First-principles data

Compound; Space group; Case; Theory; Remark; Result
IrMgKCl₆; P312; cell parameters taken from RbMgIrCl₆; hybrid DFT (HSE06); -; calculated VBM–CBM gap 3.88 eV
Mn2CoPb3; Cmmm; -; DFT (PBEsol); doubtful; magnetic moment per atom 1.06 μB per atom
krypton; P6₃/mmc; -; rVV10; -; "elastic tensor component C13 2.77 GPa; elastic tensor component C33 11.16 GPa; elastic tensor component C44 2.41 GPa; Poisson's ratio (Voigt–Reuss–Hill average) 0.284"
Al₂CuInO₄; P6̄m2; -; DFT (r2SCAN); -; "theoretical density 5.682 g cm⁻³; mean distance to the closest neighbouring atom 1.941 angstrom; unit-cell edge length a 2.875 angstrom; c 12.10 angstrom; average distance from the Al site to its 6 nearest neighbors 1.917 angstrom"
ordered Mg₀.₅Cd₁.₅TaPd₉; I4mm; -; DFT (PBEsol); -; calculated VBM–CBM gap 0.00 eV
Ti2WC2; P4/mbm; -; vdW-DF2; -; enthalpy of formation -0.37 eV per atom
AuKH₃; I4/mmm; -; DFT (r2SCAN); -; incompressibility 19 GPa
SnIn₂F₄; I4/mmm; -; DFT (LDA); -; "onset energy of strong light absorption (abs. coeff. 10/μm) 2.261 eV; power reflection coefficient at 589 nm 29.82 %; n at 589 nm 3.384; imaginary part of the refractive index at 589 nm 0.261; n at 193 nm 1.532; imaginary part of the refractive index at 193 nm 1.221"
MnCoY; Pmma; -; hybrid DFT (HSE06); -; calculated VBM–CBM gap 0.00 eV
InNi₂Pt; I4̄m2; -; DFT (PBEsol); -; enthalpy of formation -0.20 eV per atom
Pt₂Sn₂TaSe₁₀; P3̄m1; ε_[11̄00] = +1.6%, uniaxial; SCAN+rVV10; -; density of states N(E) averaged over approximately EF ± 0.4 eV 0.201 states/eV per atom
ordered Fe₃Al₂.₅Ga₁.₅; Pm; -; DFT (PBEsol); -; "density of states N(E) averaged over approximately EF ± 0.4 eV 0.937 states/eV per atom; spin polarisation in the vicinity of the Fermi level -53.99 %; largest on-site spin moment 1.927 μ_B"
NiAlCl6; C2/m; +1.5% biaxial strain in the (100) plane; hybrid DFT (HSE06); -; calculated VBM–CBM gap 0.95 eV
Au2CuSn; Fm-3m; -; DFT (r2SCAN); -; enthalpy of formation 0.05 eV per atom
C18H10Cl2O2S2; P-1; -2.4% uniaxial strain along [100]; DFT (LDA); doubtful; directional harmonic mean hole mass ⟨1/mh*⟩⁻¹ 7.989 mₑ
PbZrSi2O7; C2; -; MACE-MPA-0 (machine-learned potential); -; mean atomic volume 13.5 Å3/atom